optB86b-vdW gives Pd substituting for Ir (site 1 of 3) in La2ScIr4Sb3 (C222) (1 in 12) (remark: doubtful: it includes the strain energy of another functional's geometry) a ΔE<sub>sub</sub> of -0.5 eV. DFT (PBEsol) gives MgVRu<sub>2</sub> (P4/mmm, no. 123) a formation energy per atom of -0.2 eV per atom. r²SCAN+D3(BJ) predicts that Au substituting for Sn in Sr<sub>3</sub>Sn<sub>2</sub>O<sub>7</sub> (Cmcm, no. 63) (substitution level 1/4) (remark: doubtful) has a total spin moment per cell of 0.375 μ_B and a largest atomic spin magnetic moment of 0.164 μ_B. PET-OMAD-S (machine-learned potential) predicts that ScIrBi (F-43m, no. 216) has a compression modulus of 114 GPa. DFT (r2SCAN) predicts that neutral interstitial Se in LaAgSeTe (R-3m, no. 166) (32 atoms/cell) has a maximum atomic displacement in the host lattice of 1.194 Å. r²SCAN+SOC predicts that LaCu<sub>6</sub>Si<sub>2</sub> (P4/mmm, no. 123) has a mean density of states in a window of roughly ±0.4 eV centred on E<sub>F</sub> of 0.349 states/eV per atom. hybrid DFT (HSE06) predicts that K<sub>3</sub>TiNb<sub>2</sub>O<sub>9</sub> (P-3m1, no. 164) has a mean density of states in a window of roughly ±0.4 eV centred on E<sub>F</sub> of 0.325 states/eV per atom. DFT (PBEsol) gives Fe2PtPd (P4/mmm) a lowest zone-center optical phonon frequency (negative if imaginary) of 60.88 cm⁻¹. r²SCAN+D3(BJ) gives Sb substituting for W in TaWS<sub>2</sub>Se<sub>2</sub> (P3m1, no. 156) (substitution level 1/4) a unit cell dimension a of 3.396 Å, a lattice constant c of 12.52 Å, a ⟨d⟩ from the doped site to its 6 NNs of 2.635 Å and a lattice volume change on a per-atom basis of 4.203 %. N12 predicts that Co substituting for In in AgInSe<sub>2</sub> (R-3m, no. 166) (substitution level 1/7) (remark: doubtful: it includes the strain energy of another functional's geometry) has a ΔE<sub>sub</sub> of 0.6 eV. hybrid DFT (HSE06) gives Al substituting for Si in Nb<sub>2</sub>Cr<sub>3</sub>Si (P6<sub>3</sub>/mmc, no. 194) (substitution level 1/6) a mean density of states in a window of roughly ±0.4 eV centred on E<sub>F</sub> of 0.345 states/eV per atom. DFT (r2SCAN) gives a neutral Ta-on-Ru antisite defect in Ta<sub>2</sub>Ru (Cmcm, no. 63) (36 atoms/cell) a mean density of states in a window of roughly ±0.4 eV centred on E<sub>F</sub> of 0.610 states/eV per atom. TM gives In substituting for Li in ferroelectric LiNbO3 (R3c) (1 in 8) (remark: doubtful: it includes the strain energy of another functional's geometry) a ΔE<sub>sub</sub> of 4.3 eV. SevenNet-0 (machine-learned potential) gives S substituting for O (3-fold site) in orthorhombic SrCuO<sub>2</sub> (substitution level 1/16) a ΔE<sub>sub</sub> of 2.2 eV. OFR2 gives ordered Ta<sub>0.5</sub>Nb<sub>0.5</sub>MoS<sub>3.5</sub>Se<sub>0.5</sub> (Cm, no. 8) a mean density of states in a window of roughly ±0.4 eV centred on E<sub>F</sub> of 0.491 states/eV per atom. hybrid DFT (HSE06) predicts that the ScAgZn<sub>2</sub>(110) surface (Fm-3m, no. 225) (t<sub>film</sub> = 4.5 Å) has a theoretical energy gap of 0.0 eV.